Q: What does LAK on r2SCAN geometries give for a Zn atom (bonded to 4 O; 2.90 Å from the defect) at an O vacancy (charge +2; the missing O was bonded to 1 In and 3 Zn; nearest metals Zn at 1.9 Å, Zn at 2.3 Å, In at 2.3 Å, Zn at 2.6 Å and Zn at 2.9 Å) in amorphous In-Zn oxide (In:Zn = 1:2) (remark: such values missed their lab check; a learned potential made the glass)?
A: The quadrupole coupling C_Q of ⁶⁷Zn is 12.8 MHz.